{"compound": "an adlayer of acac on Ir(211)", "system": "1.82 nm² cell, acac: acetylacetonate", "method": "RPBE//rev-vdW-DF2", "remark": "not checked against measurements; lies above a mixture of thinner and denser layers in rev-vdW-DF2", "adlayer energy of formation normalized per adsorbate, 3.3 adsorbates per nm², reference gases CH₄, H₂O and H₂ [eV]": 6.67}
{"compound": "aminated (001) face of monoclinic-phase HfO₂ carrying 3.8 bridge-bonded NH₂ and 3.8 bridge-bonded OH per square nanometer, after adsorbing 7.6 molecules of HF per square nanometer", "system": "1.05 nm² supercell", "method": "r²SCAN+rVV10", "remark": "a rebuilt layer, which a real surface needn't reach; from a provisional projection; the starting surface has a lower form", "avg. ICOHP (O–Hf back bonds, intact), before modification, surface O binding 1 added H [eV]": -6.40, "post-modification mean ICOHP of surviving back bonds to Hf at surface O bonded to 1 added H [eV]": -4.26}
{"compound": "amorphous SiO₂ surface with 4.1 OH groups per nm²", "system": "band of the Si-O stretch of OH bonded to Si (mixed with the motion of the slab's own bonds; one mode per cell) at the reacting site before the step O-H* + O-SiCl3* → (O)2SiCl2* + HCl (earlier: SiCl4 binds at O-H and loses Cl as HCl), 1.5 nm² surface cell", "method": "rev-vdW-DF2", "remark": "not checked against measurements; one small patch, and a learned potential made the glass", "IR intensity per cell with the field normal to the surface [km/mol]": 9.5}
{"compound": "fluorosilicate glass (SiOF) with 7% F (modelled as Si36F8O68)", "system": "reaction Si-F + HCl → Si-Cl + HF of one molecule with one Si-F bond, at one 1.57 Å bond picked as typical, with the attacked Si bonded to 1 F and 3 O, and the leaving F to 1 Si", "method": "r²SCAN+rVV10", "remark": "the glass is a bond-switching model", "ZPE(pre-reaction complex) − ZPE(free molecule) − ZPE(empty glass) [eV]": 0.03, "ΔZPE‡ relative to the separated gas molecule and glass host [eV]": -0.01, "ZPE correction to the reaction energy (relative to the free gas and the empty glass, by-product removed to the gas phase) [eV]": 0.04}
{"compound": "gaseous Ti(NEt2)", "system": "name: (diethylamido)titanium", "method": "B2GP-PLYP-D3(BJ)//ωB97X-D3(BJ)", "remark": "the doublet is spin-contaminated, so the true gap may differ much; a ground state's spin is unsure; an electronic state is unsure", "change in electronic energy from quartet to doublet [eV]": 0.31}
{"compound": "orthorhombic (Pca2_1) HfO₂(001) ferroelectric capacitor with Hf(0001) electrodes at zero bias", "system": "8 cation planes thick, hcp Hf strained to fit the film, abrupt single-domain model, polarization counted from cubic fluorite, planes counted from the interface that the polarization points away from", "method": "r²SCAN+rVV10", "remark": "not checked against measurements; the electrode is strained by up to 5.6%", "cation–anion polar displacement along the film normal in cation plane 2 [angstrom]": 0.30, "cation–anion polar displacement along the film normal in cation plane 3 [angstrom]": 0.31, "cation–anion polar displacement along the film normal in cation plane 4 [angstrom]": 0.31, "cation–anion polar displacement along the film normal in cation plane 5 [angstrom]": 0.31, "cation–anion polar displacement along the film normal in cation plane 6 [angstrom]": 0.32, "cation–anion polar displacement along the film normal in cation plane 7 [angstrom]": 0.32}
{"compound": "detachment of a C atom from a C6* chain to give CCCCC* + C* on NbSi₂(10-12) with Si termination", "system": "chain-C6: a chain of bare carbon atoms", "method": "RPBE//rev-vdW-DF2", "remark": "the surface itself rearranges", "activation energy from the adsorbed reactant [eV]": 1.95}
{"compound": "surface-bound Al(N(CH₃)₂)Cl₂ on IrAl (110), Al/Ir-terminated", "method": "optB88-vdW//rev-vdW-DF2", "remark": "the same calculation in rev-vdW-DF2 missed its lab check", "binding energy to the surface (negative if bound) [eV]": -2.61, "formation energy E_f with respect to solid aluminum and gaseous CH₄, NH₃, HCl and H₂ [eV]": -3.45}